First-principles data

## beta-Ga2O3, N–Mg defect pair (N_O–Mg_Ga), charge +3, spin 1/2, on the O site with 3 Ga at a mean 1.91 Å and the Ga site with 6 O at a mean 2.00 Å, about C1 symmetry, nucleus: Mg with 5 O at 1.93 to 2.17 Å, part of the defect, 2.62 Å from the atom with the most spin
r2SCAN on HSE06 geometries results
remark: the sign means little, as η is near 1
²⁵Mg quadrupolar coupling constant C_Q: -12.2 MHz

## quartz (SiO2) (P3221), O–Zr defect pair (O_i–Zr_Si), charge -1, spin 1/2, about C1 symmetry, nucleus: Si with 5 O at 1.66 to 1.79 Å, 1.79 Å from the atom with the most spin
DD-PBE0 on HSE06 geometries results
remark: the isotropic part lacks core polarization
isotropic hyperfine interaction with the ²⁹Si nucleus: 51.0 MHz
b(²⁹Si) (A∥ = a + 2b): -1.47 MHz

## GaN, F–Mg defect pair (F_i–Mg_Ga), charge 0, Cs symmetry, local vibrational mode: the 5th highest of 6, in a phonon gap
DFT-r2SCAN results
remark: its lab check passed, but had no case like this
harmonic wavenumber ν̃: 386 cm-1
harmonic frequency with ²⁶Mg replacing ²⁴Mg at the defect's Mg site: 381 cm-1

## MgO, vacancy–Li defect pair (V_O–Li_Mg), charge +1, atom: O with 5 Mg at 2.03 to 2.13 Å and 1 Li at 2.15 Å, 2.1 Å from the defect
DFT-r2SCAN results
O Bader charge q (ground state): -1.66 e
change in O Bader charge relative to the perfect crystal: 0.01 e

## layered hexagonal (held flat) AlN with Zn on 25% of the cation sites and Mo on 8.33% of the cation sites, stress-free, one quasi-random Al32Zn12Mo4N48 cell
r2SCAN+rVV10 results
remark: an electronic state is unsure
average Bader charge per Al atom: 2.52 e
average Bader charge per Mo atom: 2.18 e
average Bader charge per Zn atom: 1.17 e
average Bader charge per N atom: -2.15 e

## amorphous phase of In-Ga-Zn-O with 1:1:2 cation stoichiometry, hydroxyl's O at an O vacancy holding two H (charge +2)
HSE06 ΔSCF on r2SCAN geometries results
remark: a learned potential made the glass; some sites include a lasting rearrangement of the glass
1-standard-deviation spread of the O 1s XPS chemical shift over 8 sites: 0.33 eV

## reaction SiH2I2* → SiHI2* + H* on Si-terminated MnP-type RhSi(011) (axes b < a < c) precovered with 4.4 CH2CHCH2 per nm², 1.58 nm² of surface per periodic cell
RPBE//rev-vdW-DF2 results
remark: not checked against measurements; the layer rearranges into a higher form than its reference, and a lower one may exist
reaction energy relative to isolated adsorbed species, without coadsorbate interactions: 0.41 eV

## substrate-free (0001) slab of 4 cation planes cut from hexagonal La2O3 (space group P-3m1), indexing cell 3.9 × 3.9 × 6.1 Å, surface cell 2×2, NH3 coverage per face: 3 per 53 Å²
r2SCAN on r2SCAN+rVV10 geometries results
remark: not checked against measurements; sensitive to the arrangement of H
absolute vacuum-level difference between the two surfaces: 0.01 eV

## (110)-oriented GaP with a clean surface, etch step *PH + HCl(g) → Cl (on 1 Ga) + *PH-H (HCl splitting its H-Cl bond; once the site has reacted with 1 HCl), simulation cell with a 1.25 nm² cross-section parallel to the surface
HSE06-D3(BJ)//r2SCAN+rVV10 results
remark: not checked against measurements
intrinsic activation energy (relative to the adsorbed reactant): 0.99 eV
TS energy relative to separated reactants: 0.15 eV
activation barrier in the reverse direction: 0.69 eV

## monoclinic HfO2 (P21/c), Ba on Hf's site next to interstitial Cu, charge +1, spin 1, about C1 symmetry, nucleus: Cu with 4 O at 1.90 to 1.93 Å and 2 Hf at 2.55 to 2.56 Å, part of the defect and with the most spin
DD-PBE0 on HSE06 geometries results
integrated spin magnetization in the atom's Voronoi volume: 0.620 electrons

## anatase TiO2, F–Al defect pair (F_O–Al_Ti), charge +1, spin 1/2, about C1 symmetry, nucleus: O with 3 Ti at 1.92 to 1.99 Å, 2.73 Å from the atom with the most spin
DFT-HSE06 results
remark: a lower, rearranged state exists
principal component of A(¹⁷O) with the smallest absolute value: -2.15 MHz
principal component of A(¹⁷O) with the second-largest magnitude: -2.30 MHz
¹⁷O A-tensor eigenvalue of largest magnitude: -20.6 MHz
core-polarisation term of the isotropic ¹⁷O HFCC: 5.05 MHz

## diamond-cubic Ge (Fd-3m), C on Ge's site next to N on Ge's site, net spin 1 μB at charge 0 and 0 μB at charge -1
r2SCAN + one-dimensional multiphonon theory with HSE06 coupling results
remark: from an extrapolated curve; other routes probably dominate; such values missed their lab check badly, and real capture can be far faster
σ_p(T = 300 K) for direct multiphonon capture of a hole at a defect of charge -1: 4.8e-14 cm²

## gaseous ZrClBr3, name: tribromochlorozirconium
binary-encounter-Bethe (BEB) theory on G0W0 levels//ωB97X-D3(BJ) results
remark: not checked against measurements
rate coefficient for ionization by electron impact (Maxwell–Boltzmann distribution, k_BT_e = 2 eV): 4.8e-16 m³/s
rate coefficient for ionization by electron impact (Maxwell–Boltzmann distribution, k_BT_e = 3 eV): 4.5e-15 m³/s
rate coefficient for ionization by electron impact (Maxwell–Boltzmann distribution, k_BT_e = 5 eV): 3.1e-14 m³/s
rate coefficient for ionization by electron impact (Maxwell–Boltzmann distribution, k_BT_e = 10 eV): 1.5e-13 m³/s

## H-covered AlN(0001)-2×2 with N adatoms, reaction B(C2H5)3(g) + H* → B(C2H5)2* + C2H6(g) (exchange with a surface group; the molecule's C atom bonds to the surface group's H atom, and the rest of the molecule stays on the surface) at a surface N adatom, 1.00 nm² cell
r2SCAN+rVV10 results
remark: includes a rearrangement of the surface
ΔZPE_ads (pre-reaction state): 0.03 eV

## hydroxylated (0001) surface of α-Al2O3, with terminal and bridging OH at 5.1 and 5.1 nm⁻² respectively, etch step *Al + *OH + HBr(g) → *Al-Br + H2O(g) (HBr turning OH into H2O), computational cell spanning 1.37 nm² in the surface plane
HSE06-D3(BJ)//r2SCAN+rVV10 results
remark: not checked against measurements; a barrierless path may exist; a higher saddle may lie on the way; other bonds change too; the saddle covers only a later part of the step; the saddle covers only part of the step
backward activation energy E_a,b (adsorbed products as reference): 0.12 eV

## Si2H6* + Cl* → SiH3SiH2* + HCl* reaction on Ni/Si-terminated NiSi(111) predosed to 6.9 Cl per nm², 1.16 nm² of surface per periodic cell
optB88-vdW//rev-vdW-DF2 results
remark: the same calculation in rev-vdW-DF2 missed its lab check on clean surfaces' barriers; the layer rearranges into a higher form than its reference, and a lower one may exist; the surface itself rearranges
activation energy relative to the separately adsorbed reactants: 1.43 eV

## TiN (Fm-3m), (243) surface, bulk-terminated steps on Ti-terminated (111) terraces, most stable edge termination in PBEsol at chemical potentials midway between the elemental limits, lowest-coordinated atom Ti (CN = 3), N excess of 1 per step period versus bulk plus terraces
r2SCAN+rVV10 on rescaled PBEsol geometries results
remark: not checked against measurements; run without spin, though a magnetic state lies lower
surface energy γ (chemical potentials midway between the pure elements' limits): 3.80 J m-2

## aqueous cleavage of the Si-O bond of Si(OH)2-O in the ring Si(OH)2O(SiH2O)3 (a cluster model of SiO2) by HO2⁻ (keeping its O-O bond), 1 M etchant, 3 more waters treated explicitly, associative channel
r2SCAN-D4/SMD//B3LYP-D4 results
remark: this method missed its lab check
G(reactant complex) − G(separated reactants) at 25 °C: -23.2 kJ/mol
relative Gibbs energy of TS1 (Si-O formation, 25 °C, separated reactants taken as zero): 19.9 kJ/mol
free energy of the adduct intermediate relative to the isolated reactants at 25 °C: 0.8 kJ/mol
ΔG of TS2 vs. separated reactants (Si–O cleavage, 25 °C): 35.6 kJ/mol
free energy of the product complex with respect to the isolated reactants at 25 °C: -12.2 kJ/mol

## product complex of the gas-phase ligand exchange VCl4 + Al(N(CH3)2)3 → V(N(CH3)2)Cl3 + Al(N(CH3)2)2Cl, spin multiplicity 2
ωB97X-D3(BJ) results
ΔS with respect to the free reactants at 298 K and 1 bar: -179.9 J/(mol K)
internuclear distance R(V–N) of the additional bond between the two reactant fragments: 2.03 Å
V-N Mayer bond order (extra bond between the reactants): 0.66
internuclear distance R(Cl–Al) of the additional bond between the two reactant fragments: 2.19 Å
Cl-Al Mayer bond order (extra bond between the reactants): 0.82
Hirshfeld partial charge summed over the first reactant's atoms: -0.37 e

## MgAl2O4 (amorphous), one H2O molecule, guest in the most stable position of one cell, its centre 2.03 Å from the nearest atom of the empty glass, nearest guest–host pair H–O at 1.47 Å
r2SCAN+rVV10 results
remark: not checked against measurements; a learned potential made the glass; bonds of the glass change; for the intact gas, which may also react with the glass
E_sol (vs. free gas, < 0 if bound): -0.63 eV
zero-point energy (ZPE) contribution to the energy of solution: 0.14 eV

## bulk GaSb (F-43m) in which Cd substitutes for 6.25% of the Ga (N_Cd = 1.1×10²¹ cm⁻³), periodic dopant array, charge state q = 0, cell fixed to the undoped r2SCAN+rVV10 lattice, no SOC
DFT-r2SCAN results
remark: the same calculation in HSE06 missed its lab check
calculated change in the gap between the host-like VBM and CBM on doping: -0.022 eV

## Si(110) covered with hydrogen except at the reacting site, band of the rock of SiH3 bonded to Si (2 modes per cell) at the reacting site after the step Si2H6(g) → Si2H5* + H* (at two bonded surface atoms (bare Si and bare Ge)), cell covering 1.3 square nanometres
rev-vdW-DF2 results
remark: not checked against measurements; the product may have lower forms
I_IR per cell (E ⊥ surface): 9.7 km/mol

## MgF2(110), reaction Mg* + 2 F* + 2 Hdmae(g) → Mg vacancy + Mg(dmae)2(g) + 2 HF(g) (dmae = 2-dimethylaminoethoxide) at a top Mg atom (originally bonded to 5 F), 1.58 nm² cell
r2SCAN+rVV10 results
remark: this method missed its lab check on which materials etch
net reaction energy per atom removed: 6.04 eV

## AuAl2 (Fm-3m), Os diffusing by the vacancy mechanism, occupying the Al lattice site, associated with a missing Al atom
optB86b-vdW on r2SCAN geometries results
remark: not checked against measurements
vacancy–solute binding energy, positive for attraction: 1.71 eV